* Ba5SnBi2 (Pnma): r2SCAN+rVV10 shifted to the HSE06 gap calculated onset above band gap 0.09 eV, onset of direct absorption at 10 per μm 1.14 eV, direct absorption at 589 nm 44 per μm, efficiency of an ideal solar cell 0.5 μm thick by direct absorption 23.1 %
* hexagonal Na5O12Pu3 (P-62m): HSE06 calculated gap of one spin 3.64 eV
* tetragonal BiCa2Sn (P4/mmm): r2SCAN+rVV10 nearest neighbours (Ca–Bi) 3.38 Å, nearest neighbours (Ca–Sn) 3.38 Å
* trigonal Pt2Sc4Zn3 (P-3m1): r²SCAN mean Bader basin volume (Sc) 11.4 Å³, mean Bader basin volume (Pt) 29.5 Å³, mean Bader basin volume (Zn) 19.4 Å³
* tetragonal Pd2TeY5 (I4/mcm): r²SCAN interband ε2 (0.5 eV) 69, interband ε2 (0.75 eV) 46, interband ε2 (1 eV) 33, interband ε2 (1.25 eV) 26, interband ε2 (1.5 eV) 23, interband ε2 (2 eV) 12
* tetragonal GaSn2Zr5 (I4/mcm): r²SCAN nearest neighbours (Ga–Ga) 2.76 Å, nearest neighbours (Zr–Zr) 2.76 Å, nearest neighbours (Zr–Ga) 2.89 Å, nearest neighbours (Zr–Sn) 2.94 Å
* orthorhombic Cu2O5Pr2 (Pbam): r2SCAN+U mean Bader basin volume (Pr) 16.2 Å³, mean Bader basin volume (Cu) 9.5 Å³, mean Bader basin volume (O) 11.8 Å³
* orthorhombic I3In2Na (Immm): r2SCAN+rVV10 energy above hull 52 meV/atom, cohesive energy 2.58 eV/atom, density 4.57 g/cm³, formation energy with spin-orbit coupling -0.771 eV/atom
* rhombohedral Bi2Pb3Se4Te2 (R-3m): r2SCAN+rVV10 shear modulus 22.3 GPa, Young's modulus 55.9 GPa, Poisson ratio 0.25, density 7.89 g/cm³, hydrostatic bulk modulus 36.5 GPa, universal anisotropy index 1.4
* chalcopyrite AlGaP2: r²SCAN bulk modulus 89 GPa
* ZrNi9Al2 (P4/mmm): r²SCAN permittivity at 633 nm (ε1) -11, permittivity at 633 nm (ε2) 31
* monoclinic O8TlV3 (P21/m): r²SCAN electrons per atom (filled shells, Tl 6s) 1.9, band centre from the valence band top (filled shells, Tl 6s) -1.94 eV, electrons per atom (filled shells, Tl 6p) 0.4, band centre from the valence band top (filled shells, Tl 6p) -3.02 eV, electrons per atom (filled shells, V 3d) 2.9, band centre from the valence band top (filled shells, V 3d) -3.45 eV
* La2YPt4Ge3 (P-4m2): r²SCAN mean Bader charge (La) 1.63 e, mean Bader charge (Y) 1.64 e, mean Bader charge (Pt) -1.22 e, mean Bader charge (Ge) 0.00 e
* double perovskite BaLaMn2O6: r2SCAN+U interband ε2 (3 eV) 1.0, interband ε2 (5 eV) 5.0
* monoclinic AuIrS2 (C2/c): r²SCAN calculated least direct gap 0.94 eV, calculated band gap with spin-orbit coupling 0.79 eV
* tetragonal Al2SnY5 (I4/mcm): r²SCAN resistivity times mean free path along worst axis 52.2 ×10⁻¹⁶ Ω m², spin polarisation of current 13 %